| compound | symmetry | method | remark | result |
|---|---|---|---|---|
| Sc4AuC2 | #63 | r²SCAN | - | EFG Vzz (C) 0.45 ×10²¹ V/m²; asymmetry parameter η of the C EFG tensor 0.88 |
| HoCo12B6 | #166 | r²SCAN | 4f moments left out | d ln M/d ln V 1.71; K 221 GPa |
| YTe2 | C2/m | r2SCAN+rVV10 | - | average atomic basin volume of yttrium from Bader analysis 16.2 Å^3; average atomic basin volume of tellurium from Bader analysis 36.7 Å^3 |
| TiVO4 | Cmmm | r2SCAN+U | - | DOS effective mass md* of the conduction band 4.1 m0; effective density of states in the conduction band at room temperature 2.1e+20 cm⁻³; gap to the next-higher conduction band in the same spin channel 0.00 eV; hole effective mass 2.8 m0; density of states effective mass of holes 6.7 m0; effective density of states for holes at room temperature 4.4e+20 cm⁻³ |
| LaScGa6 | #123 | r²SCAN | - | orbital-resolved DOS at EF for La 5d (eV⁻¹ per La atom) 0.52; orbital-resolved DOS at EF for La 4f (eV⁻¹ per La atom) 0.15; orbital-resolved DOS at EF for Sc 3d (eV⁻¹ per Sc atom) 0.71; orbital-resolved DOS at EF for Ga 4s (eV⁻¹ per Ga atom) 0.092; orbital-resolved DOS at EF for Ga 4p (eV⁻¹ per Ga atom) 0.28 |
| Ti3N2 | P-3m1 | r²SCAN | - | average imaginary part of the interband relative permittivity (800–2500 nm) 39 |
| Mg2VCl6 | C2/m | r2SCAN+U+rVV10 shifted to the HSE06 gap | - | long-wavelength refractive index 1.74; high-frequency relative permittivity 3.04; 589 nm refractive index 1.77; static electronic birefringence 0.040; Δn at 589 nm 0.044; νd 50 |
| Mg4PdAu5 | C2/m | r²SCAN | - | shortest Mg–Au bond length 2.70 angstrom; shortest Mg–Pd bond length 2.77 angstrom; shortest Pd–Au bond length 2.82 angstrom |
| Rb3Ac2UTe6 | #12 | r2SCAN+rVV10 | - | atomic volume 42 Å³ per atom |
| Pb2WO5 | #12 | r²SCAN | - | effective mass of holes in the c direction 1.3 m0; m*h,b 1.7 m0 |
| Y6Mg23Zn | #225 | r²SCAN | - | n(Y 4d) per atom summed over filled states 2.6; occupied Y 4d band center relative to the Fermi level -1.10 eV; n(Zn 3d) per atom summed over filled states 9.9; occupied Zn 3d band center relative to the Fermi level -7.12 eV |
| SrRh3 | #166 | r²SCAN | - | atomic volume 18 Å³ per atom |
| CuAg3Au4 | #139 | r²SCAN | - | unscreened free-carrier plasma energy ħω_p 8.47 eV; minimum unscreened ħω_p over polarizations 8.09 eV; −Re(ε)/Im(ε) at a wavelength of 633 nm 4.4; opaque-surface solar absorptance α_sol 18 %; daylight transmission at 10 nm thickness 56 %; hyperbolic bandwidth 0.00 eV |
| Ni8RhIr2 | C2/m | r²SCAN | - | atomic volume 12 Å³ per atom |
| CuAg4Ga2 | #65 | r²SCAN | - | real part of the dielectric function at 633 nm -14; ε2 at 633 nm 21 |
| Mg3Ni3MnO8 | #166 | r2SCAN+U | - | bulk modulus B0 168 GPa |